Computed values

With r2SCAN, we obtain for BaCoGe₂Mn [Fdd2] a density of states within about 0.2 eV of the Fermi level of 0.629 states/eV per atom, a spin polarisation near the Fermi level of 4.16 % and a largest spin moment on one atom of 3.448 μB.

Calculations on AsGaInSb [P3m1] with PBE yield a density of states within about 0.2 eV of the Fermi level of 0.111 states/eV per atom.

With PBEsol, we obtain for BCoFe [Fmmm] a density of states within about 0.2 eV of the Fermi level of 0.814 states/eV per atom, a spin polarisation near the Fermi level of -19.01 % and a largest spin moment on one atom of 1.740 μB.

With PBE, we obtain for the (001) face of C49-Si₂Ti (5.3 Å film) a density of states within about 0.2 eV of the Fermi level of 0.513 states/eV per atom.

With LDA (VWN), we obtain for the (110) face of CsCl-type MnPd (8.7 Å film) (remark: not the ground state) a density of states within about 0.2 eV of the Fermi level of 0.573 states/eV per atom, a spin polarisation near the Fermi level of -43.80 % and a largest spin moment on one atom of 3.968 μB.

Calculations on the (110) face of AuSn₃ [P4/mmm] (4.2 Å film) with LDA (remark: doubtful) yield a density of states within about 0.2 eV of the Fermi level of 0.672 states/eV per atom.

Calculations on the (11-20) surface of HfTaCN [R3m] (7.9 Å film) with PBEsol yield a density of states within about 0.2 eV of the Fermi level of 0.416 states/eV per atom.

With PBE, we obtain for the (100) face of NiPtSi [I-4m2] (3.9 Å film) a density of states within about 0.2 eV of the Fermi level of 0.525 states/eV per atom.

Calculations on a (111) film of Pt (about 14 Å thick, with Ru for the outermost Pt) with PW91 yield a density of states within about 0.2 eV of the Fermi level of 1.494 states/eV per atom.

Calculations on the (010) face of PdPtSi₂ [P2₁/m] (3.6 Å film) with PBE yield a density of states within about 0.2 eV of the Fermi level of 0.618 states/eV per atom.

Calculations on GaSbSe₂Te [R3m] with WC yield a density of states within about 0.2 eV of the Fermi level of 0.166 states/eV per atom.

With r2SCAN, we obtain for a (100) film of Al₃Ta (about 8 Å thick, with Pd for the outermost Al) a density of states within about 0.2 eV of the Fermi level of 0.761 states/eV per atom.